First-principles data

According to r²SCAN's bands and phonons, by Fröhlich's formula, BeZnSi2P4 (I-4) has a Fröhlich polaron coupling constant for the carrier type with stronger coupling, using phonons from r2SCAN of 0.2.
At the r²SCAN's bands and phonons, by Fröhlich's formula level, orthorhombic calcium hafnate shows a Fröhlich polaron coupling constant for the carrier type with stronger coupling, using phonons from r2SCAN of 3.5.